NH2 adsorbed on Ir(211) precovered with 1.6 hfac per nm², 1.82 nm² cell, hfac: hexafluoroacetylacetonate by rev-vdW-DF2 (remark: this method missed its lab check on clean surfaces) → formation energy ΔEf with respect to gaseous NH3 and H2 -1.38 eV
zinc substituting for silicon near the interface of amorphous SiO2 on amorphous InGaZnO4, 0.8 Å into the amorphous SiO2 from interface 2, at a site bonded to 4 O, Fermi level at the VBM of amorphous InGaZnO4, against hcp Zn and Si by HISS (remark: one site in one model; includes a wider rearrangement of the stack; not converged with the cell's size; a hybrid's energy for a metal is a doubtful reference; not checked against measurements) → ΔHf (q = 0) 7.32 eV, ΔHf (q = -1) 9.81 eV, ΔHf (q = -2) 12.00 eV
O vacancy near the SiO2/strained-Si0.75Ge0.25(001) interface, strain set by Si, 5.6 Å into the amorphous SiO2 from interface 1, at a site bonded to 2 Si, Fermi level at the VBM of Si0.75Ge0.25, against O2 molecules by HISS (remark: one site in one model; not checked against measurements) → ΔHf (q = 0) 6.40 eV
Ru(CH3CH(CH2)CH3)Cl3 surface species on the Al/Ru-terminated (110) facet of RuAl by rev-vdW-DF2 (remark: this method missed its lab check) → ΔE_form (ref. Ru(s), CH4(g), HCl(g), H2(g)) -0.84 eV
V_O in amorphous In-W-O (In:W = 5:1 at. ratio), mean over 3 sites with 2 In around the O site, Fermi level at the conduction band minimum, against ½O2 by HSE06 (remark: a learned potential made the glass; not checked against measurements; single trapped electrons weren't searched, and may be lower in hybrids) → charged-state formation energy (q = +2) 3.07 eV
CH2C(C)CH2 adsorbed on Al-terminated D023-ZrAl3(110) by r²SCAN+rVV10//rev-vdW-DF2 (remark: the same calculation in rev-vdW-DF2 missed its lab check) → formation energy ΔEf with respect to gaseous CH4 and H2 4.62 eV
CCF3 on Rh(100) by optB88-vdW//rev-vdW-DF2 (remark: the same calculation in rev-vdW-DF2 missed its lab check) → formation energy w.r.t. CH4(g) + HF(g) + H2(g) 2.65 eV
CH3CCH2 adsorbed on Ti5Si3(0001) exposing both Si and Ti atoms by optB88-vdW//rev-vdW-DF2 (remark: the same calculation in rev-vdW-DF2 missed its lab check; the program warned about an electronic state; some starts fell apart, so it may be short-lived) → formation energy ΔEf with respect to gaseous CH4 and H2 1.19 eV